Computed values

InAgTe₂(1 0 2) surface (I4̄2d) | r²SCAN+rVV10 | surface energy 0.4 J/m^2
Ti₃Sc₂B₂C₄(101̄7) surface (P6₃/mmc) | r²SCAN | surface energy 2.6 J/m^2